DFT results

According to r2SCAN+U, Mn3LiO6 (No. 10) has a crystallographic density D_x of 4.24 g/cm^3.
According to PBE, Li2NaSb (No. 225) has a formation energy per atom of -0.6 eV atom⁻¹.
At the r2SCAN level, MoWCr2O8 (No. 5) shows a formation energy per atom of -2.1 eV atom⁻¹.
According to r2SCAN, Cu6TaNbS8 (F-43m) has a formation energy per atom of -0.7 eV atom⁻¹.
According to r2SCAN, TlCr5Se8 (C2/m) has a net magnetic moment μ of 1.1 μB/atom.
According to r2SCAN0, MgB2O4 (No. 5) has a net magnetic moment μ of 0.0 μB/atom.
At the an optimally tuned hybrid (PBE-based, with a spin-orbit correction) level, TiPb3O5 (No. 1) shows a calculated direct–fundamental bandgap difference (optimally tuned hybrid functional) of 0.04 eV.
According to PBEsol, RhNi (No. 123) has a crystallographic density D_x of 11.17 g/cm^3 and an electronic density of states at the Fermi level N(E_F) of 1.49 per eV per atom.
According to r2SCAN, Cs2Dy4O7 (P-31m) has a formation energy per atom of -3.2 eV atom⁻¹.
According to an independent-particle absorption spectrum (PBE, shifted to HSE06's gap), Ba3Er4O9 (R3) (gap: HSE06, wavelength: 589, thickness: 500) (remark: 4f levels left out) has a calculated optical absorption edge minus bandgap of 0.11 eV, a spread in the absorption edge across light polarizations of 0.26 eV, an α(589 nm) of 0.00 per μm, a photovoltaic efficiency limit for an absorber thickness of 500 nm of 0.0 %, a refractive index n (λ = 589 nm) of 2.01 and a Δn at 589 nm of 0.026.
At the r2SCAN+rVV10 level, Ra3IBr5 (No. 44) shows a crystallographic density D_x of 5.31 g/cm^3, a formation energy with respect to competing phases of 51 meV atom⁻¹ and an E_coh of 3.94 eV atom⁻¹.
According to r2SCAN, InZnNTe (No. 33) has a formation energy per atom of -0.2 eV atom⁻¹.
At the r2SCAN+rVV10 level, LaI (No. 187) shows a formation energy per atom of -1.3 eV atom⁻¹.
At the r2SCAN+rVV10 level, Li5SrYbBi3 (I4mm) shows a net magnetic moment μ of 0.0 μB/atom.
At the r2SCAN level, FeCu2SiS4 (No. 115) shows a V/N of 18 A^3/atom.
At the r2SCAN+rVV10 level, RbCeTe2 (R-3m) shows a net magnetic moment μ of 0.0 μB/atom.
According to r2SCAN, Ruddlesden–Popper Co2Sr3O5Cl2 has a formation energy per atom of -2.3 eV atom⁻¹.
According to r2SCAN, Fe2PrNaO5 (No. 19) (remark: 4f moments left out) has a net magnetic moment μ of 0.0 μB/atom.
At the r2SCAN level, Cs2TeBr2F4 (I4/mmm) shows a V/N of 32 A^3/atom.
According to r2SCAN, Rb2PdClF3 (P1) has a crystallographic density D_x of 3.71 g/cm^3, a formation energy with respect to competing phases of 31 meV atom⁻¹ and an E_coh of 3.52 eV atom⁻¹.
According to r2SCAN, Nb2O5 (No. 12) has a calculated minimum vertical gap between the valence and conduction bands of 3.13 eV. In the lab, Nb2O5 (orthorhombic, Pbam) shows a band gap of 3.5 eV.
According to PBEsol+DMFT at 600 K, VHgCl3 (No. 63) (double counting: following, kelvin: 600) has a magnetic-ion share of the DOS at whichever edge of that gap has the smaller share of 0.0 %.
According to PBEsol+DMFT at 600 K, paramagnetic, NiTb2KO5 (No. 62) (double counting: following, kelvin: 600) (remark: 4f levels left out; 4f moments left out) has a DMFT band gap in the paramagnetic phase of 0.5 eV, a largest persistent on-site moment along one axis in the paramagnetic DMFT solution of 1.0 μ_B and a maximum DMFT instantaneous local moment √⟨m_z²⟩ of 1.34 μ_B.
According to r2SCAN, Pb3HgS4 (Amm2) has a calculated minimum vertical gap between the valence and conduction bands of 0.94 eV.
According to PBEsol+DMFT at 600 K, Mn3Mg2Li2As4 (No. 121) (double counting: following, kelvin: 600) has a magnetic-ion PDOS normalized to the total DOS at the poorer DMFT gap edge (0 when the gap is absent or determined by a wide band) of 30 %.
At the r2SCAN level, FeLiO2 (No. 187) shows a r2SCAN saturation magnetization μ_0M_s of 0.00 T.
According to a learned potential, harmonic, on a structure that the potential relaxed and DFT didn't, Ta2SrBa3O9 (No. 8) has a frequency of the softest zone-centre optic mode with a machine-learning interatomic potential (negative when imaginary) of -49 cm-1, a highest Γ-point phonon frequency without LO-TO splitting (machine-learning potential) of 847 cm-1, a phonon ω_min over cell-doubling q (ML potential, < 0 if imaginary) of -88 cm-1, a most negative phonon frequency (MLIP, 0 if no imaginary modes) of -88 cm-1 and a highest phonon wavenumber calculated with a machine-learning force field of 859 cm-1.
At the GW (G0W0 from r2SCAN) level, KF (Pm-3m) (start: r²SCAN) shows a calculated VBM–CBM gap of 11.2 eV. Experimentally, KF (Fm-3m) has a band gap of 10.8 eV.
At the HSE06 level, Th2AsN2 (No. 164) shows a calculated VBM–CBM gap of 0.0 eV.
At the r2SCAN level, HgPtSc (No. 216) shows a shear modulus of 6 GPa and a Young's modulus (Y) of 17 GPa.
According to r2SCAN, Pt2Sr (No. 227) has a crystallographic density D_x of 13.27 g/cm^3, an E_coh of 5.33 eV atom⁻¹ and an electronic density of states at the Fermi level N(E_F) of 0.67 per eV per atom. Experimentally, it has a density of 13.65 g/cm³ (Cu2Mg type (C15)).
According to r2SCAN, TaSrCsO4 (No. 19) has a net magnetic moment μ of 0.0 μB/atom.